DFT results

GaZnPdCa (#160), (112̄0) slab, 4.3-Å-thick slab by mBEEF (remark: doubtful: it includes the strain energy of another functional's geometry) → E_surf 0.94 J m⁻²
CuRh₃ (#166), (112̄0) slab, 8.0-Å-thick slab by GGA-PBEsol → E_surf 2.65 J m⁻²